{"formula": "elementary step CH2CCH2* + * → CH2CCH* + H* on Cu(111)", "xc": "r²SCAN+rVV10//rev-vdW-DF2", "remark": "not checked against measurements", "reaction energy for separately adsorbed reactants and products [eV]": -0.02}
{"formula": "the reaction SiCl3CH3* → CH3* + SiCl3* on Si-terminated PtSi(011) (axes b < a < c)", "xc": "rev-vdW-DF2", "remark": "not checked against measurements", "reaction energy for separately adsorbed reactants and products [eV]": -1.28}
{"formula": "the reaction CHCHO* → C2H2* + O* on Mo(110)", "xc": "RPBE//rev-vdW-DF2", "remark": "not checked against measurements", "reaction energy for separately adsorbed reactants and products [eV]": -2.31}
{"formula": "(111) surface of germanium with one Cl atop every top-layer Ge atom", "case": "etch step (*Ge)2GeCl2 → the surface without it + GeCl2(g) (GeCl2 leaving; once the site has reacted with 1 HCl), cell area 1.25 nm²", "xc": "rev-vdW-DF2//r²SCAN+rVV10", "remark": "r2SCAN+rVV10 missed its lab check on desorption; includes the strain of a crowded layer", "ΔE to the separated products [eV]": 0.51, "energy change on desorption of the gaseous product [eV]": 0.43}
{"formula": "SiH2I2_ads → SiH2I_ads + I_ads on silicon-terminated CoSi2(111)", "xc": "r²SCAN+rVV10//rev-vdW-DF2", "remark": "not checked against measurements", "reaction energy for separately adsorbed reactants and products [eV]": -1.57}
{"formula": "elementary step CCCCC(ads) → CCCC(ads) + C(ads) on tetragonal WSi2(112) with Si termination", "xc": "rev-vdW-DF2", "remark": "not checked against measurements; the surface itself rearranges", "reaction energy for separately adsorbed reactants and products [eV]": 0.86}
{"formula": "the reaction Ru(CO)2* → Ru(CO)* + CO* on Al-terminated RuAl(100)", "xc": "rev-vdW-DF2", "remark": "this method puts whole depositions too far uphill", "reaction energy for separately adsorbed reactants and products [eV]": 1.45}
{"formula": "the reaction AlCl* → Al* + Cl* on Al/Sc-terminated Al3Sc(111)", "xc": "optB88-vdW//rev-vdW-DF2", "remark": "this method puts whole depositions too far uphill", "reaction energy for separately adsorbed reactants and products [eV]": -0.09}